Calculated properties

We ran r2SCAN on orthorhombic bismuth oxysulfide (space group Pnnm, No. 58) and found that its electronic permittivity by r2SCAN is 9.23.